DFT results

With r2SCAN, we obtain for Fe6CoGe [P4/mmm] an elastic constant (C11) of 286 GPa, an elastic constant (C12) of 33.3 GPa, an elastic constant (C13) of 155 GPa, an elastic constant (C33) of 212 GPa, an elastic constant (C44) of 121 GPa and an elastic constant (C66) of 38.9 GPa. With r2SCAN, we obtain for monoclinic Y<sub>6</sub>C<sub>2</sub>O<sub>2</sub>N [C2/m] a formation energy of -1.8 eV/atom. With r2SCAN+U, we obtain for monoclinic BaCuPdF<sub>6</sub> [C2] a magnetic moment of 0.1 μB/atom. Calculations on Sr2RuIrIn4 [Amm2] with r2SCAN yield a plasma frequency of 3.89 eV, a rms Fermi velocity of 5.04 ×10⁵ m/s, a resistivity times mean free path of 17.8 ×10⁻¹⁶ Ω m², a lowest plasma frequency of 2.16 eV, a highest plasma frequency of 4.76 eV and a resistivity times mean free path along best axis of 11.9 ×10⁻¹⁶ Ω m². Calculations on YGa3 [R-3m] with r2SCAN yield an absorption of a small sphere in water (400 to 700 nm) of 10 μm²/μm³ and an absorption of a small sphere in water (700 to 1350 nm) of 2.9 μm²/μm³. With r2SCAN, we obtain for tetragonal Sr<sub>2</sub>CoAuN [P4/mmm] a states at the Fermi level per eV per atom of its element (Sr 4d) of 0.53, a states at the Fermi level per eV per atom of its element (Co 3d) of 0.49, a states at the Fermi level per eV per atom of its element (Au 5d) of 0.034 and a states at the Fermi level per eV per atom of its element (N 2p) of 0.079. With r2SCAN, we obtain for tetragonal La<sub>2</sub>PtO<sub>4</sub> [I4/mmm] an electrons per atom (filled shells, La 5d) of 1.2, a band centre from the Fermi level (filled shells, La 5d) of -3.09 eV, an electrons per atom (filled shells, La 4f) of 0.2, a band centre from the Fermi level (filled shells, La 4f) of -2.15 eV, an electrons per atom (filled shells, Pt 5d) of 8.3 and a band centre from the Fermi level (filled shells, Pt 5d) of -2.89 eV. With r2SCAN+U shifted to the HSE06 gap, we obtain for triclinic Fe<sub>3</sub>(P<sub>2</sub>O<sub>7</sub>)<sub>2</sub> [P1] a refractive index at 589 nm (at 37° from c) of 1.67, a refractive index at 589 nm (at 46° from a) of 1.76 and a refractive index at 589 nm (at 29° from b) of 1.81. Calculations on orthorhombic CuPd<sub>2</sub>F<sub>11</sub> [Ibam] with r2SCAN+rVV10 yield a plasma frequency of 0.40 eV, a rms Fermi velocity of 0.35 ×10⁵ m/s, a resistivity times mean free path of 119 ×10⁻¹⁶ Ω m², a lowest plasma frequency of 0.37 eV, a highest plasma frequency of 0.43 eV and a resistivity times mean free path along best axis of 106 ×10⁻¹⁶ Ω m². With r2SCAN, we obtain for CsIr2As2 [I4/mmm] a plasma frequency of 3.30 eV, a rms Fermi velocity of 6.37 ×10⁵ m/s, a resistivity times mean free path of 28.9 ×10⁻¹⁶ Ω m², a lowest plasma frequency of 1.59 eV, a highest plasma frequency of 3.89 eV and a resistivity times mean free path along best axis of 20.8 ×10⁻¹⁶ Ω m². With r2SCAN, we obtain for tetragonal CuAl [P4/nmm] a unscreened plasma energy of free electrons of 7.16 eV, a least unscreened plasma energy over polarisations of 5.97 eV, a lowest plasmon of 15.66 eV, a plasmonic quality −ε1/ε2 at 633 nm of 0.51, a sunlight absorbed by an opaque piece of 29 % and a daylight through a 10 nm film of 15 %. With r2SCAN, we obtain for Hf4Ni4Si7 [I4/mmm] an interband ε2 (0.5 eV) of 58, an interband ε2 (0.75 eV) of 43, an interband ε2 (1 eV) of 34, an interband ε2 (1.25 eV) of 25, an interband ε2 (1.5 eV) of 23 and an interband ε2 (2 eV) of 18. Calculations on tetragonal ScTiCu<sub>4</sub>Ga<sub>2</sub> [P4/mmm] with r2SCAN yield a volume of 14 Å³/atom. With HSE06, we obtain for Pd2PtSn [F-43m] a computed band gap of 0.0 eV. With r2SCAN, we obtain for ZrTiZn4 [Pmmm] a resistivity times mean free path along worst axis of 38.8 ×10⁻¹⁶ Ω m². With r2SCAN shifted to the HSE06 gap, we obtain for FrSr2AtO6 [R3] a refractive index at long wavelengths of 1.86, an electronic permittivity of 3.47, a refractive index at 589 nm of 1.92, a birefringence at long wavelengths of 0.008, a birefringence at 589 nm of 0.009 and a Abbe number of 15. With r2SCAN, we obtain for LaPdAlGe2 [I-4m2] a density of 7.08 g/cm³. Calculations on monoclinic K<sub>5</sub>CmMo<sub>4</sub>O<sub>16</sub> [P2/m] with HSE06 yield a computed least direct gap of 5.07 eV and a computed band gap with spin-orbit coupling of 4.48 eV. With r2SCAN, we obtain for tetragonal TiMn<sub>2</sub>Ga<sub>4</sub> [I4/mmm] a nearest neighbours (Ga–Ga) of 2.54 Å, a nearest neighbours (Mn–Mn) of 2.57 Å and a nearest neighbours (Ti–Ga) of 2.68 Å. Calculations on hexagonal PdIn<sub>2</sub>Ga<sub>3</sub> [P6<sub>3</sub>/mmc] with r2SCAN yield an elastic constant (C11) of 89.1 GPa, an elastic constant (C12) of 64.8 GPa, an elastic constant (C13) of 55.1 GPa, an elastic constant (C33) of 116 GPa and an elastic constant (C44) of 24.2 GPa. Calculations on hexagonal Ti<sub>6</sub>CoAs<sub>2</sub> [P-62m] with r2SCAN yield a magnetic moment of 0.0 μB/atom. With r2SCAN, we obtain for trigonal Sc<sub>3</sub>P<sub>2</sub>Se [P-3m1] a mean Bader charge (Sc) of 1.69 e, a mean Bader charge (P) of -1.83 e and a mean Bader charge (Se) of -1.39 e. Calculations on K7NbP4 [Pmn21] with HSE06 yield a computed least direct gap of 2.13 eV and a computed band gap with spin-orbit coupling of 2.11 eV. Calculations on YAu7Al5 [Imm2] with r2SCAN yield a states at the Fermi level of 0.23 per eV per atom. Calculations on orthorhombic LaCu<sub>2</sub>Al<sub>5</sub> [Immm] with r2SCAN yield an absorption of a small sphere in water (400 to 700 nm) of 9.9 μm²/μm³ and an absorption of a small sphere in water (700 to 1350 nm) of 4.0 μm²/μm³. Calculations on orthorhombic Mg<sub>14</sub>GaSi [Amm2] with r2SCAN yield a plasma frequency of 5.00 eV, a rms Fermi velocity of 7.58 ×10⁵ m/s, a resistivity times mean free path of 15.9 ×10⁻¹⁶ Ω m², a lowest plasma frequency of 4.64 eV, a highest plasma frequency of 5.19 eV and a resistivity times mean free path along best axis of 15.0 ×10⁻¹⁶ Ω m². With r2SCAN+U, we obtain for CeNi2F8 [C2/m] a distance to the next valence band of its spin of 0.28 eV. Calculations on monoclinic Tl<sub>3</sub>Bi<sub>2</sub>I<sub>9</sub> [P2<sub>1</sub>/c] with r2SCAN+rVV10 yield a formation energy of -0.6 eV/atom. With r2SCAN, we obtain for K3Zn2F7 [I4/mmm] a hole mass (in the ab plane) of 1.1 m_e. With r2SCAN, we obtain for cubic Pd<sub>6</sub>PtZn [Fm-3m] a states at the Fermi level of 1.39 per eV per atom. Calculations on hexagonal ThRhGa [P-62m] with r2SCAN yield a mean interband ε2 from 800 to 2500 nm of 42. With r2SCAN+U, we obtain for monoclinic CrUF<sub>6</sub> [C2/m] a volume of 19 Å³/atom.